{"compound": "Au5Cu4Al", "space_group": "P4/mmm", "system": "neutral Au on the Cu site (next to 1 Al, 8 Au and 5 Cu), 40-atom cell", "method": "r²SCAN", "mean outward shift of the defect site's first shell of neighbours [Å]": 0.056, "largest shift of a host atom [Å]": 0.216}
{"compound": "ZnAlAsS", "space_group": "R3m", "system": "(11-20) surface, 9.8 Å film", "method": "r2SCAN+rVV10", "ionization potential [eV]": 5.8}
{"compound": "In3AlSb4", "space_group": "P3m1", "system": "neutral Sb vacancy (site 4 of 4), 32-atom cell, from the pure elements", "method": "MS1", "remark": "doubtful: it includes the strain energy of another functional's geometry", "formation energy [eV]": 2.4}
{"compound": "W2VReTe8", "space_group": "Imm2", "method": "r2SCAN+rVV10", "hole mass (harmonic mean over directions) [m_e]": 1.537}
{"compound": "Hg4Zn2Se3Te3", "space_group": "Pm", "system": "As substituting for Te (next to 4 Hg), 1 in 6", "method": "mBEEF", "remark": "doubtful: the moment doesn't fit the electron count, so bands are partly filled on this k-mesh", "net spin moment of the cell [μB]": 0.629, "largest spin moment on one atom [μB]": 0.105}
{"compound": "Hf2Ta2V3C7", "space_group": "R-3m", "system": "Zr substituting for Hf, 25% Zr", "method": "TM", "density of states within about 0.4 eV of the Fermi level [states/eV per atom]": 0.432}
{"compound": "Sb6Se2Te7", "space_group": "P1", "system": "Bi substituting for Sb (site 6 of 6), 1 in 12", "method": "MS0", "remark": "doubtful: it includes the strain energy of another functional's geometry", "substitution energy [eV]": -0.2}
{"compound": "LaFe3Ge2", "space_group": "P63/mmc", "method": "r²SCAN", "lattice constant a [Å]": 4.062, "lattice constant c [Å]": 14.52}
{"compound": "SnMoTe4", "space_group": "P-6m2", "system": "neutral Sn interstitial, 24-atom cell, from the pure elements", "method": "PET-OMAD-S (machine-learned potential)", "remark": "doubtful: it includes the strain energy of another functional's geometry", "formation energy [eV]": -0.2}
{"compound": "Ca3Pd2In3Ge", "space_group": "P-62m", "system": "(10-10) surface, 6.6 Å film", "method": "HSE06", "work function [eV]": 2.9}
{"compound": "kesterite MgCu2SnSe4", "system": "Bi substituting for Sn, 1 in 4", "method": "r²SCAN", "lattice constant a [Å]": 5.783, "lattice constant c [Å]": 11.63, "mean distance from the doped site to its 4 nearest neighbours [Å]": 2.765, "change in volume per atom [%]": 1.317}
{"compound": "Ti2VSi2", "space_group": "P4/mbm", "system": "Ge substituting for Si, 1 in 12", "method": "r²SCAN", "density of states within about 0.4 eV of the Fermi level [states/eV per atom]": 0.569}
{"compound": "TaV2Ge6", "space_group": "C222", "system": "(001) surface, 19.8 Å film", "method": "PBEsol", "net magnetic moment [μB per atom]": 0.1}
{"compound": "Mn3Ga", "system": "(10-10) film, about 9 Å thick", "method": "HSE06", "remark": "not the ground state", "net magnetic moment [μB per atom]": 2.7}
{"compound": "ScSnTe", "space_group": "P4/nmm", "system": "(101) surface, 11.1 Å film", "method": "r²SCAN", "surface energy [J/m²]": 0.6}
{"compound": "SrAgCuSi2", "space_group": "I-4m2", "system": "Cd substituting for Ag, 1 in 5", "method": "r²SCAN", "substitution energy [eV]": 0.1}